Within optB88-vdW//r²SCAN+rVV10, the reaction O-H* + MoO2Cl2 → O-MoO2Cl* + HCl at a full inhibitor layer of methanethiol (bound by MeSH + OH* → CH3S* + H2O; 4.5 per nm²), less one molecule per cell, on a-Al2O3 with an OH site density of 7.2 sites/nm² (in-plane cell area 1.11 nm²) (remark: not checked against measurements; one patch of a glass that a learned potential made; the slab has a lower form) is found to have a reaction energy to the adsorbed products, relative to the separated reactants of -0.86 eV.
gaseous ZnCl(OtBu) (name: (tert-butoxo)chlorozinc) was studied in binary-encounter-Bethe (BEB) theory on Hartree-Fock orbitals with an ωB97M-V threshold (remark: not checked against measurements), where its Maxwellian-averaged ionization rate coefficient at an electron temperature of 2 eV equals 2.5e-16 m³/s, its Maxwellian-averaged ionization rate coefficient at an electron temperature of 3 eV equals 2.4e-15 m³/s, its Maxwellian-averaged ionization rate coefficient at an electron temperature of 5 eV equals 1.8e-14 m³/s and its Maxwellian-averaged ionization rate coefficient at an electron temperature of 10 eV equals 1.1e-13 m³/s.
A free-standing 0.54 nm thick (111) film of RhSi (space group P213) (8 atomic layers, unlike faces with the top one Rh-terminated and cut 0.81 Å above the next Si layer, 300 K, current along [10-1]) was studied in RPBE on rescaled r²SCAN geometries (remark: not checked against measurements), where its ballistic conductance normalised to width equals 2.65 G₀/nm, its ballistic conductance per unit cross-sectional area equals 0.375 ×10¹⁵ S/m², its ballistic conductance per unit area relative to bulk equals 3.61 and its σ/σ_bulk (same constant τ) equals 2.28.
A freestanding 0.37 nm thick membrane with (10-10) surface orientation, made of NbSi2 (space group No. 180) (5-layer slab, Si-terminated on both sides, outermost Si–Si interlayer spacing 0.66 Å before relaxation) was studied in r2SCAN, where its electronic density of states at the Fermi energy, N(EF) equals 0.516 states/(eV atom).
Within r²SCAN ΔSCF on r²SCAN+rVV10 geometries, an N atom (bonded to 2 C and Si, and to Si of the surface) of intact adsorbed SiH3(NiPr2) on dehydrated a-SiO2 surface carrying free OH groups (1.4 per nm²) alongside strained, exposed Si atoms (adsorbate coverage of 0.69 per nm²) (remark: not checked against measurements; one small patch, and a learned potential made the glass; the surface is metastable, as it has a lower form; at best metastable, as a reacted form is lower) is found to have a N 1s core-level shift (CLS) referenced to N coordinated by 2 C and Si in gas-phase SiH3(NiPr2) of 2.05 eV, an initial-state part of the N 1s shift (relative to N bonded to 2 C and Si in gaseous SiH3(NiPr2)) of 3.17 eV and a final-state (screening) part of the N 1s shift (relative to N bonded to 2 C and Si in gaseous SiH3(NiPr2)) of -1.12 eV.
the ionization equilibrium CH3N5 ⇌ H⁺ + CH2N5⁻ (aqueous) (ligand, in any protonation state: 5-aminotetrazolate) was studied in r²SCAN-D4/SMD//B3LYP-D4 with 12 explicit outer waters (remark: the method's mean absolute error on like measurements is 2.0 log units), where its acid ionization constant (pK_a) at 25 °C equals 5.6.
The etch step (*Si)2SiF2 + F(g) → (*Si)SiF3 + *Si• (F• breaking the Si-Si back bond; once the site has reacted with 1 HF) on Si(111):H with one H per top Si (1.15 nm² slab cell) was studied in r²SCAN+rVV10 (remark: not checked against measurements; the path was followed in a higher electronic state), where its energy of reaction, separated reactants to product equals -4.11 eV.
Within ωB97M-V without VV10//ωB97X-D3(BJ), gaseous ZrCpMe (name: (cyclopentadienyl)(methyl)zirconium) (remark: not checked against measurements) is found to have an average static electronic dipole polarizability of 19.9 Å³.
Within LC-ωPBE-D3(BJ)/SMD//B3LYP-D4, the aqueous cleavage of the Si-H bond of SiH-H on an edge of a ten-atom cage cut from silicon and capped with H, as on a (100) face (a cluster model of silicon) by HF2⁻ (3 further explicit waters, etchant at 1 mol/L, associative path) (remark: this method missed its lab check; the change with temperature is unreliable; a structure keeps a stray imaginary mode; the vibrations don't confirm a saddle; B3LYP-D4 and ωB97M-V disagree, so the saddle may be misplaced) is found to have a log₁₀(k_TST/s⁻¹) per bond (80 °C, [etchant] = 1 M) of -4.5.
the reaction PF* → F* + P* on Si-terminated IrSi(011) (axes b < a < c) was studied in harmonic transition-state theory on RPBE//rev-vdW-DF2, where its lg(k_fwd/s⁻¹) at 200 °C equals 10.0, its lg(k_fwd/s⁻¹) at 300 °C equals 10.5, its lg(k_fwd/s⁻¹) at 400 °C equals 10.8 and its log10 of the reverse rate coefficient in s⁻¹ per surface site at 300 °C, for unit coverages of the reacting species equals 2.5.
Within HSE06 on r²SCAN geometries, a Zn atom (bonded to 5 O; 3.78 Å from the defect) at interstitial H (charge +1; as a hydroxyl; nearest metals Ga at 2.3 Å, Zn at 2.5 Å, In at 2.6 Å, In at 2.9 Å and Ga at 2.9 Å) in amorphous indium gallium zinc oxide with an atomic ratio of In:Ga:Zn = 1:3:6 (remark: such values missed their lab check; a learned potential made the glass) is found to have a ⁶⁷Zn quadrupole coupling C_Q (eQV_zz/h) of 14.4 MHz.
interstitial N in a stack of amorphous SiO2 between W(110) electrodes with 1.8 more O per nm² (1.3 Å from the electrode's outer plane at interface 1, 8.8×10¹³ per cm²) was studied in PBEsol (remark: one site in one model; only its sign was checked against measurements), where its ΔΦe, positive for increasing effective work function equals 0.14 eV.